DFT results

Formula & Space group & Method & E(VB) − E(VB−1) [eV] \\
\hline
orthorhombic rubidium zinc selenide Rb$_{2}$Zn$_{3}$Se$_{4}$ & Ibam, no. 72 & r2SCAN+rVV10 & 0.00 \\
Ag2ZrF6 & C2/c & r²SCAN & 0.00 \\
cubic indium gallium chloride In$_{5}$GaCl$_{8}$ & F$\bar{4}$3m, no. 216 & r2SCAN+rVV10 & 0.00 \\
RbCa2GaO4 & Cmcm & r²SCAN & 0.00 \\
orthorhombic lithium protactinium tantalum oxide LiPa$_{2}$TaO$_{8}$ & Cmmm, no. 65 & r²SCAN & 0.27 \\
LiTlThCl6 & P-31c & r2SCAN+rVV10 & 0.44 \\
KCa2BiCl8 & P2/m & r2SCAN+rVV10 & 0.10 \\
cubic intermetallic TaMnCoAl & F$\bar{4}$3m, no. 216 & r²SCAN & 0.00 \\
Cs2SbHCl6 & Cm & r2SCAN+rVV10 & 1.26 \\
IrGeP & Pmn21 & r²SCAN & 0.00 \\
NaPbF5 & C2/c & r²SCAN & 0.00 \\
rhombohedral calcium tin iodide Ca$_{3}$SnI$_{8}$ & R$\bar{3}$m, no. 166 & r2SCAN+rVV10 & 0.79 \\
ZnBeSi2N4 & I-4 & r²SCAN & 0.13 \\
tetragonal cesium calcium hydride Cs$_{2}$CaH$_{4}$ & I4/mmm, no. 139 & r²SCAN & 0.18 \\
trigonal osmium technetium oxide OsTc$_{2}$O$_{8}$ & P$\bar{3}$m1, no. 164 & r2SCAN+rVV10 & 0.39 \\
triclinic C$_{18}$H$_{30}$N$_{4}$S$_{2}$ & P$\bar{1}$, no. 2 & r2SCAN+rVV10 & 0.14 \\
monoclinic Cs$_{5}$IF$_{4}$ & C2/m, no. 12 & r2SCAN+rVV10 & 0.83 \\
YInO3 & Pnma & r²SCAN & 0.08 \\
Sr2AcPaSb4 & P2/m & r2SCAN+rVV10 & 0.18 \\
triclinic C$_{5}$H$_{17}$N$_{2}$NaO$_{11}$P$_{2}$ & P$\bar{1}$, no. 2 & r2SCAN+rVV10 & 0.00 \\
triclinic silver copper indium telluride AgCu$_{3}$In$_{4}$Te$_{8}$ & P1, no. 1 & r2SCAN+rVV10 & 0.00 \\
hexagonal yttrium scandium oxide YScO$_{3}$ & P6$_{3}$/mmc, no. 194 & r²SCAN & 0.26 \\
orthorhombic cesium sodium selenide Cs$_{3}$NaSe$_{2}$ & Ibam, no. 72 & r2SCAN+rVV10 & 0.00 \\
Cs₃HIF & #11 & r2SCAN+rVV10 & 0.00 \\
monoclinic barium cerium thorium nitride Ba$_{2}$CeThN$_{4}$ & P2/m, no. 10 & r²SCAN & 0.00 \\
Cs11Tl6Cl29 & C2/m & r2SCAN+rVV10 & 0.00 \\
orthorhombic SbF$_{3}$ & P2$_{1}$2$_{1}$2$_{1}$, no. 19 & r²SCAN & 0.00 \\
Ba6RhP2Br3 & C2/m & r2SCAN+rVV10 & 0.01 \\
orthorhombic cesium gold telluride CsAuTe & Pmma, no. 51 & r2SCAN+rVV10 & 0.33 \\
monoclinic Cs$_{6}$Br$_{2}$ClF$_{3}$ & C2/m, no. 12 & r2SCAN+rVV10 & 0.00 \\
Cs2NaAu3F12 & R-3 & r²SCAN & 0.00 \\
tetragonal silver zinc aluminum oxide AgZn$_{2}$AlO$_{4}$ & I$\bar{4}$2m, no. 121 & r²SCAN & 0.66 \\